monoclinic ZrO₂, complex formed by hydrogen in an interstitial position and a nitrogen substitutional on oxygen, charge -1, spin 1/2, on the O site with 3 Zr at a mean 2.09 Å, about C1 symmetry, nucleus: Zr with 7 O at 2.03 to 2.30 Å, 3.97 Å from the atom with the most spin; PBEsol on HSE06 geometries (remark: not checked against measurements; this charge is never the stable one); ⁹¹Zr quadrupole coupling constant C_Q -28.6 MHz